crystal & symmetry & system & functional & remark & result \\
\hline
NbVTe$_{4}$ & P$\bar{3}$m1 & 4 + 4 superlattice & rev-vdW-DF2 & - & magnetic moment 0.14 μB per atom \\
Ag$_{5}$Sn & Cmmm & - & SevenNet-l3i5 (machine-learned potential) & - & cell volume per atom 19.0 A^3/atom \\
Ti$_{2}$GaO & P6$_{3}$/mmc & - & BEEF-vdW & - & mean density of states in a window of roughly ±0.4 eV centred on E$_{F}$ 0.665 states/eV per atom \\
TiCrAu$_{10}$ & Pmmm & 1 + 1 superlattice & r²SCAN & - & calculated bandgap 0.00 eV \\
SrAuSi & P$\bar{6}$m2 & - & WC & - & mean density of states in a window of roughly ±0.4 eV centred on E$_{F}$ 0.549 states/eV per atom \\
Fe$_{4}$CoIr$_{7}$ & Cmmm & - & r²SCAN & not the ground state & magnetic moment 1.20 μB per atom \\
CoVSe$_{3}$ & P2$_{1}$/m & - & MACE-MPA-0 (machine-learned potential) & - & formation energy -0.51 eV/atom \\
Ag8InSbBi2 & P-4m2 & 2 + 2 superlattice & HSE & - & calculated bandgap 0.00 eV \\
BaSrMg$_{4}$Cu$_{2}$In$_{2}$ & P4mm & 1 + 1 superlattice & MACE-MPA-0 (machine-learned potential) & - & cell volume per atom 26.5 A^3/atom \\
ThSi2-type YSi2 & I41/amd & - & HSE12s & - & mean density of states in a window of roughly ±0.4 eV centred on E$_{F}$ 0.347 states/eV per atom \\
Ir$_{2}$Rh$_{4}$Al$_{3}$Ga$_{3}$ & Pmmm & 1 + 1 superlattice & HSE & - & calculated bandgap 0.00 eV \\
Sc$_{2}$ZnSe & Cmcm & - & PET-MAD-S 1.6 (machine-learned potential) & - & cell volume per atom 20.0 A^3/atom \\
ZrNbC & P3m1 & 1 + 1 superlattice & r²SCAN & - & crystallographic density D$_{x}$ 7.022 g cm⁻³; avg. NN distance r$_{NN}$ 2.238 Å; lattice parameter a 3.214 Å; lattice constant c 5.185 Å; mean nearest-neighbour (NN) distance of niobium for a coordination number of 3 2.203 Å; mean nearest-neighbour (NN) distance of zirconium for a coordination number of 3 2.309 Å \\
CrAs2 & P63/mmc & - & MACE-MPA-0 (machine-learned potential) & doubtful: it relaxed to a cell whose proportions differ from the given one's by over 8% & formation energy 0.03 eV/atom \\
BaLiAgGa & P21/m & 2 + 2 superlattice & r²SCAN & - & mean nearest-neighbour (NN) distance of lithium for a coordination number of 6 2.741 Å; mean nearest-neighbour (NN) distance of silver for a coordination number of 6 2.744 Å \\
EuAgAs & P6$_{3}$/mmc & - & HSE & doubtful & mean density of states in a window of roughly ±0.4 eV centred on E$_{F}$ 0.039 states/eV per atom \\
ordered Rb$_{0.5}$K$_{0.5}$O & Aem2 & 1 + 1 superlattice & r²SCAN & - & mean nearest-neighbour (NN) distance of rubidium for a coordination number of 6 2.824 Å \\
CaZnBiH & P3m1 & - & PET-OMAD-S+D3(BJ) (machine-learned potential) & - & formation energy -0.48 eV/atom \\
Ba2La2Cu2Se3S3 & Pm & 1 + 1 superlattice & GGA-PBEsol & - & effective mass of electrons 0.60 mₑ \\
NaLiPbGeCl$_{6}$ & R3 & - & r²SCAN & - & cell volume per atom 26.9 A^3/atom \\
La4GeSi3 & Pmm2 & - & GGA-PBEsol & - & formation energy -0.79 eV/atom \\
ordered Si$_{0.5}$Ge$_{0.5}$S$_{2}$ & I$\bar{4}$ & 1 + 1 superlattice & GGA-PBEsol & - & effective mass of electrons 0.79 mₑ \\
Bi4Te2S & R-3m & - & HSE06+D3(BJ) & - & cell volume per atom 30.4 A^3/atom \\
Sr$_{2}$LiCuP$_{2}$ & Pmm2 & 2 + 2 superlattice & HSE & - & calculated bandgap 0.57 eV \\